A hafnium-on-carbon substitution in zincblende carborundum (1E20 defects/cm3 of charge +2, Hf shifted off its lattice site (interstitial-like, adjacent vacancy), phonon scattering by carriers not included) was studied in r²SCAN + T-matrix and Boltzmann transport (remark: this method missed its lab check on dopants that give free carriers; the defect's scattering is probably a little low; may not be converged in the phonon mesh), where its lattice contribution to thermal conductivity at room temperature including boundary scattering with L_b = 20 nm equals 22.9 W/mK, its lattice contribution to thermal conductivity at room temperature including boundary scattering with L_b = 100 nm equals 39.3 W/mK and its lattice contribution to thermal conductivity at room temperature including boundary scattering with L_b = 1000 nm equals 53.8 W/mK.